Calculated properties

* BaSrMnSe3 in Pnma, (100) surface, ending in Sr over Se, Ba, Se, Mn and Se, from the bulk band edges: hybrid DFT (HSE06) electron affinity (EA) 0.8 eV
* C14H20CoCuN4O12(-111) slab in P-1, top layer H, then H and O, from the bulk band edges: hybrid DFT (HSE06) electron affinity (EA) 3.1 eV
* beta-Li3TaO4(010) slab in C2/c, top layer Li3O3, then TaO, from the bulk band edges: hybrid DFT (HSE06) electron affinity (EA) 1.1 eV
* Cd3BeTe4(100) slab in P-43m, top layer a half-occupied layer of Cd, then 2 Te, from the bulk band edges: hybrid DFT (HSE06) electron affinity (EA) 3.3 eV
* Mg7NiO8(201) slab in P4/mmm, top layer Mg2O2, then MgNiO2, from the bulk band edges: hybrid DFT (HSE06) electron affinity (EA) 0.5 eV
* ordered Cd0.5Zn0.5S(112) slab in P-4m2, top layer S, then CdZn, from the bulk band edges: hybrid DFT (HSE06) electron affinity (EA) 4.1 eV
* cubic antiperovskite K3AuO(100) slab, top layer a half-occupied layer of KAu, then K2O, from the bulk band edges: hybrid DFT (HSE06) electron affinity (EA) 1.7 eV
* ordered BeGe0.5Si0.5As2(110) slab in I-4, top layer As, then BeSi, from the bulk band edges: hybrid DFT (HSE06) electron affinity (EA) 4.2 eV